HfSn$_{3}$S$_{8}$ [No. 10] | vdW-DF (remark: doubtful: it includes the strain energy of another functional's geometry) | formation energy -0.76 eV/atom
NaBiPI [R3m] | PET-OMat-S (machine-learned potential) | formation energy -0.52 eV/atom
Cu2TlGaS4 [I-4] | DFT-LDA | formation energy -0.54 eV/atom
K$_{5}$LiF$_{6}$ [No. 164] | PW91 | formation energy -2.88 eV/atom
MnCo2Pd [P4mm] | SevenNet-0 (machine-learned potential) (remark: doubtful: it relaxed to a cell whose proportions differ from the given one's by over 8%) | formation energy 0.04 eV/atom
TaN [No. 194] | PET-OMat-S (machine-learned potential) | formation energy -0.96 eV/atom [expt.: TaN (phase not stated): formation enthalpy -252 kJ/mol, or -1.31 eV/atom (298 K)]
ZnPtSe$_{2}$ [No. 164] | MACE-MPA-0 (machine-learned potential) | formation energy -0.18 eV/atom
Hf$_{2}$Zr$_{3}$NbN$_{6}$ [No. 156] | DFT (PBEsol) | formation energy -1.77 eV/atom
K$_{2}$AgI$_{3}$ [No. 164] | DFT-LDA | formation energy -1.27 eV/atom
Mg$_{2}$YCSb [No. 123] | DFT (r2SCAN) | formation energy -0.56 eV/atom
Ba$_{2}$TiSnO$_{6}$ [No. 123] | DFT (PBEsol) | formation energy -2.80 eV/atom
ReSeTe [No. 164] | r²SCAN+rVV10 (remark: doubtful: it includes the strain energy of another functional's geometry) | formation energy 0.05 eV/atom